Formula  Symmetry  System  Theory  Remark  Result
surface reaction CF3C(O)2CHC(CF3)O* → hfac* + O* on rhodium (100)  -  hfac: hexafluoroacetylacetonate  harmonic transition-state theory on rev-vdW-DF2  this method missed its lab check on barriers; the barrier may be too low, as DFT didn't follow the whole path  log10 k_fwd (s⁻¹) at 200 °C 9.0; log10 k_fwd (s⁻¹) at 300 °C 9.8; log10 k_fwd (s⁻¹) at 400 °C 10.3; log10 of the reverse rate coefficient in s⁻¹ per surface site at 300 °C, for unit coverages of the reacting species 2.6
Ge-Ge bond-breaking attack of HF2⁻(aq) on the Ge(GeH3)(OH)2-GeH3 cluster model of germanium  -  no added explicit water, 1 mol L⁻¹ etchant, associative reaction path  LC-ωPBE-D3(BJ)/SMD//B3LYP-D4  this method missed its lab check; with so few waters the separated reactants lie too high, so the etchant seems too reactive  Gibbs energy change ΔG for forming the prereaction complex from the separated reactants at 25 °C 9.7 kJ mol⁻¹; relative Gibbs energy of TS1 (Ge-F formation, 25 °C, separated reactants taken as zero) 61.7 kJ mol⁻¹; Gibbs free energy of the first intermediate (adduct) relative to the separated reactants at 25 °C 33.3 kJ mol⁻¹; ΔG of the second intermediate vs. separated reactants (bond broken, new group bound to the center, 25 °C) 113.4 kJ mol⁻¹; Gibbs free energy of TS3 (2 H transfers) relative to the separated reactants at 25 °C 116.7 kJ mol⁻¹; Gibbs free energy of the product complex relative to the separated reactants at 25 °C -11.1 kJ mol⁻¹
a free-standing (001) film of 10 cation layers cut from α-PbO2-type (Pbcn) SnO2  -  indexed on a 4.7 × 5.7 × 5.2 Å cell, bare  r2SCAN+rVV10  not checked against measurements  distance between cation planes 1 and 2, counting inward from the surface (average of top and bottom faces) 2.626 Å; distance between cation planes 2 and 3, counting inward from the surface (average of top and bottom faces) 2.658 Å; distance between cation planes 3 and 4, counting inward from the surface (average of top and bottom faces) 2.609 Å; distance between cation planes 4 and 5, counting inward from the surface (average of top and bottom faces) 2.621 Å; distance between cation planes 5 and 6, counting inward from the surface (average of top and bottom faces) 2.617 Å
diffusion of the Cu self-interstitial along the coincidence interface of Al-terminated θ-CuAl2(001) with N-terminated WC-type TaN(0001)  -  3:15 lattice match, 15° rotation, strains of 0.1% and -3.7% in TaN  RPBE  the same calculation in r2SCAN missed its lab check; an idealized interface  migration energy barrier in the [010] direction 1.08 eV; migration energy barrier in the [-100] direction 1.08 eV; migration barrier along the easiest direction, referenced to bulk 0.48 eV; migration barrier in the easiest direction minus the bulk's, plus the segregation energy -0.66 eV
monoclinic HfO2  -  tin substitutional on hafnium complexed with a magnesium substitutional on hafnium (Sn_Hf–Mg_Hf), charge -1, spin 1/2, about C1 symmetry, nucleus: O with 2 Hf at 1.98 to 2.01 Å and 1 Mg at 2.13 Å, 2.73 Å from the atom with the most spin  HSE06  this charge is never the stable one  oxygen-17 hyperfine interaction tensor eigenvalue closest to zero 0.53 MHz; oxygen-17 hyperfine interaction tensor eigenvalue with the middle absolute value 0.68 MHz; ¹⁷O A-tensor eigenvalue of largest magnitude -16.4 MHz; A_iso^core(¹⁷O) 4.53 MHz
HfZrO4  Pc  Mg on Hf's site next to interstitial H, polar orthorhombic phase, Hf and Zr in alternate (001) planes, charge 0, spin 1/2, about C1 symmetry, nucleus: O with 2 Hf at 2.02 to 2.22 Å and 1 Zr at 2.17 Å, 2.59 Å from the atom with the most spin  HSE06  this charge is never the stable one  l = 1 component of the spin population in the atom's PAW sphere 0.064 electrons
the reaction SiH4* → SiH3* + H* on Si-terminated C54-TiSi2(111) precovered with 15.4 F per nm²  -  1.36 nm² cell  harmonic transition-state theory on RPBE//rev-vdW-DF2  the surface itself rearranges; the layer rearranges into a lower form than its reference; the layer has a lower arrangement that the search missed; counts from the reactant's rearranged layer; may include a further rebuilding of the surface; the barrier may be too low, as DFT didn't follow the whole path; the reactant is unbound in this method, so this means little  log10 k_fwd (s⁻¹) at 200 °C -8.3; log10 k_fwd (s⁻¹) at 300 °C -5.0; log10 k_fwd (s⁻¹) at 400 °C -2.6
adsorbed SiH3CH3 on NiSi(111) (mixed Ni/Si termination, CH3 precoverage 5.2 nm⁻²)  -  slab area 1.16 × 10⁻¹⁴ cm² per cell  rev-vdW-DF2  -  sum of net atomic Bader charges over the adsorbate -0.01 e; ΔΦ (after minus before adsorption) -0.06 eV; wavenumber of the stiffest harmonic adsorbate mode 3028 1/cm
N vacancy with added H near the HfO2/GaN(0001) interface  -  1.5 Å deep in GaN, interface 1, Ga-face (0001) GaN/HfO2  r²SCAN  one site in one model; a metastable level in HSE06; the passivant doesn't stay bonded at the defect; includes a wider rearrangement of the stack; its depth differs with its charge; the same calculation in HSE06 missed its lab check  E_t − E_v (+4/+3), GaN 2.36 eV; E_t − E_v (+3/+2), GaN 0.72 eV
water-induced Si–C bond rupture in a low-κ organosilicate modeled as a Si(OH)3-CH3 cluster in aqueous solution  -  1 further explicit water, in pure water, an alternative to the lowest path found, dissociative path  ωB97M-V/SMD//B3LYP-D4  this method missed its lab check; rough, as a constrained structure stands in for a saddle  free energy of activation ΔG_act (25 °C, max. rise from reactants or any prior minimum) 223.3 kJ mol⁻¹
YAG (Y3Al5O12)  Ia-3d  Au on Al's site, on the 24d site with 4 O neighbours at a mean 1.77 Å  r²SCAN  -  d_min(Au–O), q = 0 1.92 Å; distance of the Au atom from the lattice site, charge 0 0.75 Å; d_min(Au–O), q = -1 1.97 Å; distance of the Au atom from the lattice site, charge -1 0.57 Å; d_min(Au–O), q = -2 1.99 Å; distance of the Au atom from the lattice site, charge -2 0.60 Å
a Si dangling bond (backed by two N and one O) near the interface of Si4O5N2 on Si(001)  -  4.1 Å into the amorphous Si4O5N2 from interface 1, total charge 0, reaction: Si-H + HCl → Si-Cl + H2  HSE06 + transition-state theory with a kT/h prefactor  one path at one site in one model; not checked against measurements  log10(k_f/s⁻¹) with zero-point energy correction at 125 °C 5.0; log10(k_f/s⁻¹) with zero-point energy correction at 400 °C 8.5; zero-point-corrected log10 of the reverse reaction rate in s⁻¹ at 125 °C 4.1; zero-point-corrected log10 of the reverse reaction rate in s⁻¹ at 400 °C 7.9
one Br_N substitutional defect at 4.8 Å depth under the ε-TaN(10-11) surface with N termination  -  -  BEEF-vdW on rescaled rev-vdW-DF2 geometries  the same calculation in rev-vdW-DF2 missed its lab check on pure metals  substitution energy of Br for N, Br from gaseous HBr minus ½ H2, N returned to gaseous NH3 minus 3/2 H2 7.64 eV
Cl diffusion along the Σ9 (221)[1-10] symmetric tilt grain boundary in bcc Mo  -  -  r²SCAN  this method missed its lab check  Q ∥ [1-10] (incl. any defect formation) 1.94 eV; Q ∥ [11-4] (incl. any defect formation) 2.18 eV; activation energy in the easiest direction minus the bulk value -1.13 eV; Q_gb,min − Q_bulk + E_seg -3.54 eV
the reaction CH2CNH* → CH2CN* + H* on Hf/N-terminated HfN(100)  -  -  optB88-vdW//rev-vdW-DF2  not checked against measurements  surface reaction energy ΔE, each adsorbate in its own cell -0.53 eV
B1 MgO  -  mercury substitutional on magnesium (Hg_Mg), charge +1, spin 1/2, about D4h symmetry, nucleus: Mg with 6 O at 2.06 to 2.14 Å, 3.03 Å from the atom with the most spin, mean of 4 alike  DD-PBE0 on HSE06 geometries  -  ²⁵Mg quadrupolar coupling constant C_Q 1.92 MHz; net unpaired spin inside the atomic Voronoi polyhedron -0.004 electrons
Ge(100)-(2×1), with one H on each dimer atom, after adsorbing 3.1 O per nm²  -  1.28 nm² cell  HSE06//r2SCAN+rVV10  a rebuilt layer, which a real surface needn't reach; r2SCAN+rVV10 missed its lab check on level shifts  ΔE_vac vs. the unmodified surface (referenced to the potential deep in the slab) 0.25 eV
monoclinic ZrO2(010) slab contacted on both sides by TiN(001), with a surplus of 5.5 O atoms nm⁻²  -  N atom (bonded to 4 Ti at 1.99 to 2.19 Å; 3.6 Å from the defect's centre; in the electrode's outer plane) at interstitial O (2.5 Å into the monoclinic ZrO2(010) from the electrode's outer plane) in a stack  PBEsol ΔSCF on r2SCAN geometries  atoms' shifts narrowly missed their lab check; one small model of the interface; includes a wider rearrangement of the stack; atoms move off their sites  N 1s core-level shift relative to the same atom in the defect-free structure -0.49 eV; contribution of initial-state effects to the nitrogen 1s XPS shift compared with the same atom without the defect -0.46 eV; ΔE_B^final(N 1s), screening term only, vs. the same atom without the defect -0.03 eV
H adsorbed on clean Ag(111), coverage 4.6 nm⁻²  -  reaction H(g) → H(surface), periodic surface cell, 0.86 nm² in area  rev-vdW-DF2//r2SCAN+rVV10  r2SCAN+rVV10 missed its lab check  integral reaction energy at this coverage, averaged from zero coverage -2.26 eV
amorphous In-Ga-O with In:Ga = 2:1  -  O atom (neighbours In at 2.05 Å (which has 7 O), In at 2.09 Å (5 O), Ga at 2.11 Å (5 O), In at 2.14 Å (5 O); 2.52 Å from the defect) at interstitial H (charge -1; as H on metal; nearest metals Ga at 1.6 Å, In at 2.1 Å, In at 2.6 Å, In at 3.2 Å and In at 3.5 Å)  HSE06 ΔSCF on r2SCAN geometries  not checked against measurements; a learned potential made the glass; usually not the lowest form at this charge; without the cell's charged background, about 0.2 eV higher per unit of positive charge  O 1s core-level shift (CLS) from the mean O binding energy in the pristine film -0.10 eV
pristine (111) facet of Ir  -  ordered monolayer of the thiol C11H24S (R-SH → RS* + ½ H2, R = undecyl), packing density 3.93 molecules/nm², 1 per supercell  optB88-vdW on rev-vdW-DF2 geometries  not checked against measurements; noisy by about 0.05 eV  work function of the bare surface 5.76 eV
RuAl(110) with 1.0 F per nm² on its terrace  -  etch step *RuF + *F → RuF2(g) (the Ru is an adatom, and takes F from the terrace), 1.00 nm² cell  RPBE//r2SCAN+rVV10  not checked against measurements; its electronic state is in doubt; r2SCAN+rVV10's magnetism here may be an artefact; the open-shell product is less sure  max_(i<j) (E_j − E_i) along the reaction path, including desorption 3.55 eV
wurtzite AlN with 2.08% of the anions replaced by As  -  Al48N47As periodic cell, no epitaxial constraint, relaxed lattice  r²SCAN  the same calculation in r2SCAN+rVV10 missed its lab check  in-plane optical dielectric constant (perpendicular to c) 4.30; ε_zz^∞ (z ∥ c) 4.51
gas-phase ion-pair formation e⁻ + Mo(acac)3 → Mo(acac)2⁺ + acac⁻ + e⁻  -  acac: acetylacetonato  PBE0-D3(BJ)//ωB97X-D3(BJ)  not checked against measurements  thermochemical threshold at 0 K 7.14 eV